DFT results

crystal & space group & system & theory & result \\
\hline
orthorhombic LuCo$_2$In & Pmma & - & AM05 & density of states within about 0.2 eV of the Fermi energy 1.349 states/eV per atom; near-E$_F$ spin polarization -60.82 %; max. atomic spin moment m$_s$ 1.431 Bohr magnetons \\
BaCu2Si & Pmmn & on the lattice of BaNi2Si & r2SCAN & density of states within about 0.2 eV of the Fermi energy 0.332 states/eV per atom \\